1. Ba2LaTaO6 (Pmm2): DFT (PBEsol) lowest Γ-point phonon frequency excluding acoustic modes (imaginary reported as negative) 32.35 cm⁻¹, mean high-frequency relative permittivity 4.215, long-wavelength refractive index n∞ averaged over polarisation directions 2.053
2. wurtzite InP (P6_3mc), at 1 GPa: GFN1-xTB (tight binding) lowest Γ-point phonon frequency excluding acoustic modes (imaginary reported as negative) 43.87 cm⁻¹
3. ordered Cd0.25Hg0.75Te (P-4m2): WC lowest Γ-point phonon frequency excluding acoustic modes (imaginary reported as negative) 26.77 cm⁻¹
4. ordered YSc0.75Ga0.25N2 (P2/m): PET-OMat-S (machine-learned potential) lowest Γ-point phonon frequency excluding acoustic modes (imaginary reported as negative) -72.06 cm⁻¹